r2SCAN gives tetragonal La$_2$ScAlO$_6$ (space group #123) an enthalpy of formation of -3.62 eV/atom.
PBE predicts that trigonal GaAlNSb (space group #156) has an enthalpy of formation of -0.25 eV/atom.
PBE predicts that rhombohedral Sc$_5$In$_2$N$_7$ (space group #166) has an enthalpy of formation of -1.27 eV/atom.
PBE gives monoclinic PdVGeSi (space group #6) (remark: doubtful: it includes the strain energy of another functional's geometry) an enthalpy of formation of -0.29 eV/atom.